Calculated properties

Task: estimate the DFT-r2SCAN result for Mg₃MnO₄ (No. 139) (remark: not the ground state).
Answer: magnetic moment per atom 0.62 μB per atom

Task: estimate the DFT-HSE06 result for the (100) surface of FeSb2O6 (P42/mnm) (4.7 Å film).
Answer: magnetic moment per atom 0.45 μB per atom

Task: estimate the DFT-r2SCAN result for the (0 1 0) surface plane of CoCu₂Al (No. 12) (8.1 Å slab).
Answer: magnetic moment per atom 0.33 μB per atom

Q: What does DFT-r2SCAN give for the (1 1 1) surface plane of fcc NpH₂ (8.9 Å slab) (remark: not the ground state)?
A: The magnetic moment per atom is 1.32 μB per atom.

Q: What does DFT-r2SCAN give for the (0 1 0) surface plane of MnFe₅Co₂ (No. 35) (3.9 Å slab)?
A: The magnetic moment per atom is 2.76 μB per atom.

Task: estimate the DFT (LDA) result for W₂VSnS₈ (No. 44).
Answer: magnetic moment per atom 0.07 μB per atom

Q: What does mBEEF give for the (0 1 0) surface plane of Mg₅VO₆ (No. 12) (9.0 Å slab) (remark: doubtful)?
A: The magnetic moment per atom is 0.24 μB per atom.

Task: estimate the DFT-PBEsol result for the (1 0 0) surface plane of PrCuSb₂ (No. 129) (6.5 Å slab).
Answer: magnetic moment per atom 0.52 μB per atom

Task: estimate the WC result for Ni₃Fe₂Cu₃ (No. 65).
Answer: magnetic moment per atom 0.99 μB per atom

Task: estimate the N12 result for the (1 0 0) surface plane of Pt₂Ni (No. 139) (6.8 Å slab).
Answer: magnetic moment per atom 0.47 μB per atom

Task: estimate the DFT-PBEsol result for Ti3Ag4 (I4/mmm).
Answer: magnetic moment per atom 0.07 μB per atom

Q: What does DFT-r2SCAN give for a (100) thin film of Cr₄Ru (~10 Å thick ({210} of the parent cubic lattice), outermost Cr replaced by Ta) (remark: doubtful)?
A: The magnetic moment per atom is 0.28 μB per atom.

Q: What does DFT-PBEsol give for the (1 0 0) surface plane of CrIr (No. 65) (11.4 Å slab)?
A: The magnetic moment per atom is 0.08 μB per atom.

Task: estimate the DFT-PBEsol result for CaIrO4 (P21/c).
Answer: magnetic moment per atom 0.12 μB per atom

Task: estimate the r²SCAN+D3(BJ) result for a 2D sheet of Hf₂VSnSe₈ (No. 10) (2 layers thick) (remark: not the ground state; doubtful).
Answer: magnetic moment per atom 0.08 μB per atom

Q: What does DFT-PBEsol give for the (1 0 0) surface plane of Ti₂VO₆ (No. 58) (9.3 Å slab)?
A: The magnetic moment per atom is 0.11 μB per atom.

Q: What does DFT-r2SCAN give for Hf6MnP2 (P-62m)?
A: The magnetic moment per atom is 0.21 μB per atom.

Q: What does r²SCAN+rVV10 give for a 2D sheet of MnTa₂F₁₂ (No. 2) (1L)?
A: The magnetic moment per atom is 0.33 μB per atom.

Q: What does DFT-PBEsol give for a (100) thin film of SrMnSi (about 10 Å thick, orientation given in the ordered crystal's axes, with barium in place of the outermost strontium)?
A: The magnetic moment per atom is 0.74 μB per atom.

Task: estimate the DFT-r2SCAN result for the (101̄0) surface plane of WCo₄Al (No. 164) (8.0 Å slab).
Answer: magnetic moment per atom 1.13 μB per atom

Task: estimate the DFT-r2SCAN result for the (1 0 1) surface plane of V₅MnFe₄ (No. 123) (11.1 Å slab) (remark: doubtful: this method may have relaxed the cell to another structure than the given one).
Answer: magnetic moment per atom 0.58 μB per atom

Q: What does r²SCAN+rVV10 give for FeCo₃Ge (No. 63)?
A: The magnetic moment per atom is 1.52 μB per atom.

Q: What does DFT-r2SCAN give for the (1 0 0) surface plane of Rb₂VCl₄Br₂ (No. 139) (10.6 Å slab)?
A: The magnetic moment per atom is 0.11 μB per atom.

Q: What does OFR2 give for K2NaUCl6 (Fm-3m)?
A: The magnetic moment per atom is 0.30 μB per atom.

Task: estimate the DFT-PBEsol result for a (101̄0) thin film of Ca₂Pd₄InSn (about 8 Å thick, with europium in place of the outermost calcium).
Answer: magnetic moment per atom 0.89 μB per atom

Q: What does DFT-PBEsol give for the (1 1 0) surface plane of Mn₂As₂O₇ (No. 12) (10.4 Å slab) (remark: not the ground state)?
A: The magnetic moment per atom is 0.91 μB per atom.

Q: What does DFT-HSE06 give for FeCoPt (No. 107)?
A: The magnetic moment per atom is 1.86 μB per atom.

Task: estimate the BEEF-vdW result for ZrMn₆AlInSn₄ (No. 187).
Answer: magnetic moment per atom 1.11 μB per atom

Q: What does AM05 give for the (3 1 1) surface plane of L12 FePd₃ (No. 221) (3.5 Å slab)?
A: The magnetic moment per atom is 1.07 μB per atom.

Q: What does HSE12s give for a (110) thin film of Fe₂CuAl₃ (about 8 Å thick, with silver in place of the outermost copper)?
A: The magnetic moment per atom is 0.86 μB per atom.

Task: estimate the DFT-PBEsol result for Cs₂MoOF₅ (No. 107).
Answer: magnetic moment per atom 0.11 μB per atom

Q: What does DFT-HSE06 give for YMn2Ga4 (I4/mmm)?
A: The magnetic moment per atom is 0.98 μB per atom.